Compound & Symmetry & System & Functional & Calculated band gap [eV] \\
\hline
Pd2SiGe2 & Cm & - & BEEF-vdW & 0.00 \\
MgZr3N & Pmmm, No. 47 & P = 12 GPa & GGA-PBEsol & 0.00 \\